{"compound": "intermetallic Mg₆AuGa", "space_group": "I4/mmm", "method": "r2SCAN", "Vzz at the Ga nucleus [×10²¹ V/m²]": -2.50, "asymmetry parameter η of the Ga EFG tensor": 0.00, "Ga NQCC (absolute value) [MHz]": 10.3, "Ga NQR frequency ν_NQR (highest line) [MHz]": 5.17}